Calculations on TiVS4 [P2/m, monoclinic] with BEEF-vdW (remark: doubtful: it relaxed to a cell whose proportions differ from the given one's by over 8%) yield a net magnetic moment of 0.2 μB per atom. With r2SCAN+rVV10, we obtain for Ti2GaN [R-3m, rhombohedral] (10 GPa) a density of states within about 0.2 eV of the Fermi level of 0.361 states/eV per atom and a mean Fermi velocity of 3.863 10⁵ m/s. With r2SCAN meta-GGA, we obtain for Ti2Pb [Cmcm] a density of states within about 0.4 eV of the Fermi level of 0.909 states/eV per atom. Calculations on Pb2BiNbO6 [C2/m, monoclinic] (cell parameters taken from Ba2BiNbO6) with HSE06 hybrid DFT yield a computed smallest direct gap of 2.877 eV.